DFT results

At the LAK on r2SCAN geometries level, a Zn atom (bonded to 4 O at 1.89 to 2.08 Å) in In-Ga-Zn oxide (amorphous, 4:1:1 metal atomic ratio) (pristine, quenched model 3) (remark: such values missed their lab check; a learned potential made the glass) shows a quadrupole coupling C_Q of ⁶⁷Zn of 34.7 MHz. According to r2SCAN meta-GGA, a Zn atom (bonded to 4 O at 1.93 to 2.01 Å) (the lower in coupling of 2 such) in amorphous In-Zn mixed oxide with a molar In-to-Zn ratio of 1:5 (pristine, quenched model 1) (remark: such values missed their lab check; a learned potential made the glass) has a quadrupole coupling C_Q of ⁶⁷Zn of -19.2 MHz and a field-gradient asymmetry η of 0.74. At the r2SCAN meta-GGA level, a Zn atom (bonded to 4 O; 2.44 Å from the defect) at interstitial H (charge +1; as a hydroxyl; nearest metals Zn at 2.4 Å, In at 2.7 Å, Zn at 2.9 Å, Ga at 3.0 Å and Zn at 3.0 Å) in InGaZnO₄ quenched into the amorphous state at 3 K ps⁻¹ (remark: such values missed their lab check; a learned potential made the glass; includes a lasting rearrangement of the glass; the sign means little, as η is near 1) shows a quadrupole coupling C_Q of ⁶⁷Zn of -7.4 MHz and a field-gradient asymmetry η of 0.97. At the HSE06 on r2SCAN geometries level, a Zn atom (bonded to 5 O at 1.97 to 2.18 Å) in amorphous In-Ga-Zn oxide (In:Ga:Zn = 2:2:1) (defect-free, quenched sample 8) (remark: such values missed their lab check; a learned potential made the glass) shows a quadrupole coupling C_Q of ⁶⁷Zn of 20.4 MHz. At the HSE06 on r2SCAN geometries level, a Zn atom (bonded to 5 O at 1.97 to 2.43 Å) in In-Ga-Zn oxide (amorphous, 1:3:6 metal atomic ratio) (pristine, quenched model 4) (remark: such values missed their lab check; a learned potential made the glass) shows a quadrupole coupling C_Q of ⁶⁷Zn of 19.5 MHz. According to HSE06 on r2SCAN geometries, a Zn atom (bonded to 4 O at 1.95 to 2.09 Å) in amorphous In-Ga-Zn oxide (In:Ga:Zn = 5:1:6) (defect-free, quenched sample 1) (remark: such values missed their lab check; a learned potential made the glass) has a quadrupole coupling C_Q of ⁶⁷Zn of 22.0 MHz. At the LAK on r2SCAN geometries level, a Zn atom (bonded to 4 O; 3.29 Å from the defect) at an O vacancy (charge +2; the missing O was bonded to 4 In; nearest metals In at 2.2 Å, In at 2.5 Å, In at 2.6 Å, In at 2.6 Å and Zn at 2.9 Å) in amorphous In-Zn mixed oxide with a molar In-to-Zn ratio of 1:3 (remark: such values missed their lab check; a learned potential made the glass) shows a quadrupole coupling C_Q of ⁶⁷Zn of -10.3 MHz. At the r2SCAN meta-GGA level, a Zn atom (bonded to 4 O; 3.48 Å from the defect) at an O vacancy holding one H (charge +1; as H on metal; the missing O was bonded to 1 In and 3 Zn; nearest metals In at 2.0 Å, Zn at 2.1 Å, Zn at 2.2 Å, Zn at 2.7 Å and Zn at 3.2 Å) in In-Ga-Zn oxide (amorphous, 3:1:1 metal atomic ratio) (remark: such values missed their lab check; a learned potential made the glass) shows a quadrupole coupling C_Q of ⁶⁷Zn of 41.9 MHz and a field-gradient asymmetry η of 0.30.